Calculated properties

crystal	functional	remark	adsorption energy from the free atom (negative if bound) [eV]
nitrogen adatom on rhodium (110)	r2SCAN+rVV10	not checked against measurements; the slab's magnetism may be an artefact	-5.047
single adatom of Mo on the Pt(111) substrate capped with one pseudomorphic Ru layer	r2SCAN+rVV10	this method missed its lab check on metal adatoms; the program warned about an electronic state; the slab's magnetism may be an artefact; the added element's arrangement is assumed	-5.980
a single Y adatom on W(100)	GGA-PBEsol	the same calculation in r2SCAN+rVV10 missed its lab check on metal adatoms	-5.830
a single Co adatom on Al(111) with Co in a quarter of its top layer	RPBE	the same calculation in r2SCAN+rVV10 missed its lab check on metal adatoms; the adatom is metastable, as it's lower once it enters or rearranges the surface; the adatom is partly embedded, or the surface buckles under it; probably depends on the cell's size; the clean slab's structure differs between functionals; the added element's arrangement is assumed	-5.325
hydrogen adatom on molybdenum (100)	GGA-PBEsol	not checked against measurements	-3.175
isolated W adatom on 2 ML of pseudomorphic Ag on Ru(0001)	r2SCAN+rVV10	this method missed its lab check on metal adatoms; the adatom is metastable, as it's lower once it enters or rearranges the surface; the adatom is partly embedded, or the surface buckles under it; the added element's arrangement is assumed	-2.642
single V adatom on a MoTe2 monolayer	HSE06+D3(BJ)//r2SCAN+rVV10	the same calculation in r2SCAN+rVV10 missed its lab check on metal adatoms	-1.781
nitrogen adatom on nickel (100)	r2SCAN+rVV10	not checked against measurements	-5.984